Simulation summary

We ran GGA-PBEsol on hexagonal CaCu2Al in P6_3/mmc, No. 194 (compare: mixture) and found that its band gap in PBEsol is 0.00 eV. When tetragonal NiPd4In5 in P4/mmm, No. 123 (compare: mixture) is calculated with GGA-PBEsol, the band gap in PBEsol is 0.00 eV. When hexagonal SrMg3Cd2 in P6/mmm, No. 191 (compare: mixture) is calculated with GGA-PBEsol, the band gap in PBEsol is 0.00 eV. When hexagonal Ba2SrC6F5 in P-6m2, No. 187 (compare: mixture) is calculated with GGA-PBEsol, the band gap in PBEsol is 0.00 eV. We ran GGA-PBEsol on rhombohedral CaNbN2 in R-3m, No. 166 (compare: mixture) and found that its band gap in PBEsol is 0.00 eV.